When the (10-10) facet of LaScPd2Ga2 in P-3m1, No. 164 (7.7 Å film) is calculated with r²SCAN+SOC, the electronic DOS in a window of about ±0.2 eV centered on the Fermi energy is 0.786 states/eV per atom. When the (10-10) facet of V2W in P-3m1, No. 164 (14.7 Å film) is calculated with hybrid DFT (HSE06), the electronic DOS in a window of about ±0.2 eV centered on the Fermi energy is 0.874 states/eV per atom. When Ni3Ge in I4/mmm, No. 139 is calculated with DFT-PBEsol, the electronic DOS in a window of about ±0.2 eV centered on the Fermi energy is 0.676 states/eV per atom and the avg. Fermi velocity vF is 3.591 10⁵ m/s. When orthorhombic RhGe is calculated with DFT-PBEsol, the electronic DOS in a window of about ±0.2 eV centered on the Fermi energy is 0.438 states/eV per atom. We ran v2-sregTM on the (010) facet of CoCrP2 in Pmc2_1, No. 26 (11.5 Å film) and found that its electronic DOS in a window of about ±0.2 eV centered on the Fermi energy is 0.661 states/eV per atom, its spin polarisation near the Fermi level is -21.75 % and its highest spin moment of any atom is 1.510 μ_B. We ran HSE12s on the (010) surface of Sc6GeS5 in C2/m (5.5 Å film) and found that its electronic DOS in a window of about ±0.2 eV centered on the Fermi energy is 0.327 states/eV per atom. We ran hybrid DFT (HSE06) on the (001) facet of LaRhGe in C2/m, No. 12 (20.7 Å film) and found that its electronic DOS in a window of about ±0.2 eV centered on the Fermi energy is 0.377 states/eV per atom. We ran MS1 on the (100) surface of YPdAuAg in I-4m2 (8.3 Å film) and found that its electronic DOS in a window of about ±0.2 eV centered on the Fermi energy is 0.571 states/eV per atom. When the (110) facet of TiTa2Nb2 in C2/m, No. 12 (8.7 Å film) is calculated with DFT (r2SCAN), the electronic DOS in a window of about ±0.2 eV centered on the Fermi energy is 1.355 states/eV per atom. We ran DFT-PBEsol on the (10-10) facet of Sc3ZnGa3Ge2 in P-62m, No. 189 (11.8 Å film) and found that its electronic DOS in a window of about ±0.2 eV centered on the Fermi energy is 0.433 states/eV per atom. We ran DFT (r2SCAN) on the (100) facet of Nb4W5 in I4/mmm, No. 139 (14.4 Å film) and found that its electronic DOS in a window of about ±0.2 eV centered on the Fermi energy is 0.738 states/eV per atom. We ran HSE03 on the (10-10) facet of Fe3As in P6_3/mmc, No. 194 (13.0 Å film) and found that its electronic DOS in a window of about ±0.2 eV centered on the Fermi energy is 0.342 states/eV per atom, its spin polarisation near the Fermi level is -25.44 % and its highest spin moment of any atom is 3.066 μ_B. We ran DFT (r2SCAN) on the (100) facet of CrB-type NbB (9.8 Å film) and found that its electronic DOS in a window of about ±0.2 eV centered on the Fermi energy is 0.444 states/eV per atom. We ran hybrid DFT (HSE06) on the (11-20) facet of Ti4AlSiC2 in P-6m2, No. 187 (6.1 Å film) and found that its electronic DOS in a window of about ±0.2 eV centered on the Fermi energy is 0.427 states/eV per atom. We ran PBEsol+SOC on DyHg in Pm-3m, No. 221 and found that its electronic DOS in a window of about ±0.2 eV centered on the Fermi energy is 4.107 states/eV per atom, its highest spin moment of any atom is 4.420 μ_B and its maximum on-site orbital magnetic moment (absolute value) is 3.308 μ_B. When the (11-20) facet of PtPd2Ni4 in R3m, No. 160 (4.0 Å film) is calculated with DFT (r2SCAN), the electronic DOS in a window of about ±0.2 eV centered on the Fermi energy is 0.856 states/eV per atom, the spin polarisation near the Fermi level is -59.95 % and the highest spin moment of any atom is 1.153 μ_B. When Ca4Sb2N in I4/mmm, No. 139 is calculated with TM, the electronic DOS in a window of about ±0.2 eV centered on the Fermi energy is 0.479 states/eV per atom. We ran optB88-vdW on the (110) facet of Ti2TaMn in P4/mmm, No. 123 (4.2 Å film) and found that its electronic DOS in a window of about ±0.2 eV centered on the Fermi energy is 1.232 states/eV per atom. We ran hybrid DFT (HSE06) on the (11-20) facet of ordered Ta0.5Nb0.5C in R3m, No. 160 (4.6 Å film) and found that its electronic DOS in a window of about ±0.2 eV centered on the Fermi energy is 0.369 states/eV per atom. When the (101) surface of Sr2Ag2In in P4/mbm (9.4 Å film) is calculated with HISS, the electronic DOS in a window of about ±0.2 eV centered on the Fermi energy is 0.521 states/eV per atom. We ran r²SCAN+SOC on the (101) facet of Hf4InSn in P4/mcc, No. 124 (8.6 Å film) and found that its electronic DOS in a window of about ±0.2 eV centered on the Fermi energy is 0.752 states/eV per atom. We ran DFT (r2SCAN) on Sc4Pt3Ga in R-3m and found that its electronic DOS in a window of about ±0.2 eV centered on the Fermi energy is 0.518 states/eV per atom. When the (111) surface of Ni8N in Fm-3m (16.4 Å film) is calculated with DFT (r2SCAN), the electronic DOS in a window of about ±0.2 eV centered on the Fermi energy is 1.182 states/eV per atom, the spin polarisation near the Fermi level is -51.68 % and the highest spin moment of any atom is 1.009 μ_B. We ran DFT-PBEsol on the (001) facet of Y6Ru5Ag in Immm, No. 71 (14.3 Å film) and found that its electronic DOS in a window of about ±0.2 eV centered on the Fermi energy is 0.816 states/eV per atom.